Computed values

We ran r²SCAN+rVV10 on a-Hf0.46Al0.44La0.05Si0.05O1.627N0.086 (remark: a learned potential made the glass; this method failed its lab check; its conductivities tend to be low) and found that its Allen-Feldman thermal conductivity (100 K) is 0.369 W/(m K), its Allen-Feldman thermal conductivity (150 K) is 0.537 W/(m K), its Allen-Feldman thermal conductivity (200 K) is 0.672 W/(m K), its Allen-Feldman thermal conductivity (250 K) is 0.773 W/(m K), its Allen-Feldman thermal conductivity (400 K) is 0.944 W/(m K) and its Allen-Feldman thermal conductivity (500 K) is 0.999 W/(m K).